Computed values

| Compound | Space group | System | Theory | Calculated band gap [eV] |
|---|---|---|---|---|
| CaMgGa2 | Fm-3m | - | r²SCAN | 0.0 |
| TiTa2Mn | P4/mmm | - | revTPSS | 0.0 |
| InGa2N2As | P3m1 | at 15 GPa | DFT-LDA | 0.0 |
| scheelite SrWO4 | I41/a | -1.6% uniaxial strain along [110] | GGA-PBEsol | 4.4 |
| CuC2NH2Br | P-1 | (010)-plane biaxial strain: +2.4%, cell clamped out of plane | rVV10 | 0.9 |
| Ti3WZn2 | P4/mmm | - | HISS | 0.0 |
| Y2Ir2Ag | Immm | - | HSE | 0.0 |
| CdGaAsS | R3m | (0001)-plane biaxial strain: +2% | r²SCAN | 0.8 |
| Hf3TiO8 | Immm | - | r²SCAN | 3.0 |
| MgRhSb | F-43m | - | mBEEF | 0.0 |
| SrCaY2Au4Zn4 | C2/m | (001)-plane biaxial strain: +1.2% | GGA-PBEsol | 0.0 |
| Cu2ZnZrSe4 | I-42m | +1.5% [001]/[100] shear strain | HSE | 1.8 |